γ-Ge3N4 (space group Fd-3m), C substituting for N, 1 in 16 / GGA-PBE / computed largest Eg near the Fermi energy: 1.200 eV / computed E_LUMO − E_HOMO: 0.000 eV
ilmenite-type ZnGeO3 (space group R-3), Mg substituting for Zn, 1 in 8 / HSE06@PBE / computed largest Eg near the Fermi energy: 4.028 eV / computed E_LUMO − E_HOMO: 4.028 eV